First-principles data

Q: What does LAK + Boltzmann transport with a constant mean free path give for A15 Mo₃Si (r2SCAN structure) (remark: not checked against measurements)?
A: The relative resistivity change in a transverse magnetic field (orbital effect, averaged over three axes, B times mean free path of 100 T nm) is 1.9 %, the relative resistivity change in a transverse magnetic field (orbital effect, averaged over three axes, B times mean free path of 1000 T nm) is 36 %, the orbital Δρ/ρ (B ∥ I, three-axis average, Bℓ = 100 T nm) is 0.27 % and the orbital Δρ/ρ (B ∥ I, three-axis average, Bℓ = 1000 T nm) is 2.8 %.

Q: What does r²SCAN with spin–orbit coupling + Boltzmann transport with a constant mean free path give for CsCl-type RhMg (r2SCAN structure) (remark: not checked against measurements)?
A: The relative resistivity change in a transverse magnetic field (orbital effect, averaged over three axes, B times mean free path of 100 T nm) is 0.33 %, the relative resistivity change in a transverse magnetic field (orbital effect, averaged over three axes, B times mean free path of 1000 T nm) is 17 %, the orbital Δρ/ρ (B ∥ I, three-axis average, Bℓ = 100 T nm) is 0.050 % and the orbital Δρ/ρ (B ∥ I, three-axis average, Bℓ = 1000 T nm) is 1.9 %.

Task: estimate the r²SCAN with spin–orbit coupling + Boltzmann transport with a constant mean free path result for Au₂Ga intermetallic in Cmc2₁, #36 (r2SCAN structure, axes a < c < b) (remark: not checked against measurements).
Answer: relative resistivity change in a transverse magnetic field (orbital effect, averaged over three axes, B times mean free path of 100 T nm) 3.9 %, relative resistivity change in a transverse magnetic field (orbital effect, averaged over three axes, B times mean free path of 1000 T nm) 96 %, orbital Δρ/ρ (B ∥ I, three-axis average, Bℓ = 100 T nm) 1.9 % and orbital Δρ/ρ (B ∥ I, three-axis average, Bℓ = 1000 T nm) 32 %

Q: What does r²SCAN with spin–orbit coupling + Boltzmann transport with a constant mean free path give for pyrite-type OsO₂ (r2SCAN structure) (remark: not checked against measurements)?
A: The relative resistivity change in a transverse magnetic field (orbital effect, averaged over three axes, B times mean free path of 100 T nm) is 1.5 %, the relative resistivity change in a transverse magnetic field (orbital effect, averaged over three axes, B times mean free path of 1000 T nm) is 50 %, the orbital Δρ/ρ (B ∥ I, three-axis average, Bℓ = 100 T nm) is 0.94 % and the orbital Δρ/ρ (B ∥ I, three-axis average, Bℓ = 1000 T nm) is 31 %.

Task: estimate the HSE06 + Boltzmann transport with a constant mean free path result for Lu₂Ni₁₂As₇ (lutetium nickel arsenide) in P-6, #174 (r2SCAN structure) (remark: not checked against measurements).
Answer: relative resistivity change in a transverse magnetic field (orbital effect, averaged over three axes, B times mean free path of 100 T nm) 1.7 %, relative resistivity change in a transverse magnetic field (orbital effect, averaged over three axes, B times mean free path of 1000 T nm) 61 %, orbital Δρ/ρ (B ∥ I, three-axis average, Bℓ = 100 T nm) 0.89 % and orbital Δρ/ρ (B ∥ I, three-axis average, Bℓ = 1000 T nm) 19 %

Task: estimate the r²SCAN + Boltzmann transport with a constant mean free path result for Y₅Ir₂ intermetallic in C2/c, #15 (r2SCAN structure, axes b < c < a) (remark: not checked against measurements).
Answer: relative resistivity change in a transverse magnetic field (orbital effect, averaged over three axes, B times mean free path of 100 T nm) 5.3 %, relative resistivity change in a transverse magnetic field (orbital effect, averaged over three axes, B times mean free path of 1000 T nm) 110 %, orbital Δρ/ρ (B ∥ I, three-axis average, Bℓ = 100 T nm) 2.6 % and orbital Δρ/ρ (B ∥ I, three-axis average, Bℓ = 1000 T nm) 40 %

Task: estimate the r²SCAN with spin–orbit coupling + Boltzmann transport with a constant mean free path result for Li₂CdPb intermetallic in F-43m, #216 (r2SCAN structure) (remark: not checked against measurements; the lattice has imaginary phonons at 295 K in one or more functionals).
Answer: relative resistivity change in a transverse magnetic field (orbital effect, averaged over three axes, B times mean free path of 100 T nm) 3.3 %, relative resistivity change in a transverse magnetic field (orbital effect, averaged over three axes, B times mean free path of 1000 T nm) 120 %, orbital Δρ/ρ (B ∥ I, three-axis average, Bℓ = 100 T nm) 2.3 % and orbital Δρ/ρ (B ∥ I, three-axis average, Bℓ = 1000 T nm) 44 %

Q: What does HSE06 + Boltzmann transport with a constant mean free path give for Ca5Pb3 in P63/mcm (r2SCAN structure) (remark: not checked against measurements)?
A: The relative resistivity change in a transverse magnetic field (orbital effect, averaged over three axes, B times mean free path of 100 T nm) is 2.6 %, the relative resistivity change in a transverse magnetic field (orbital effect, averaged over three axes, B times mean free path of 1000 T nm) is 58 %, the orbital Δρ/ρ (B ∥ I, three-axis average, Bℓ = 100 T nm) is 1.1 % and the orbital Δρ/ρ (B ∥ I, three-axis average, Bℓ = 1000 T nm) is 12 %.